When BaCa₂Sb₂ (P3̄m1) is calculated with r²SCAN + spin-orbit coupling, the energy separation of the spin-split valence bands is 0.00 meV, the valence-band spin-splitting strength αv is 0.00 eV Å, the energy separation of the spin-split conduction bands is 0.00 meV and the CB spin-splitting coefficient α is 0.00 eV Å.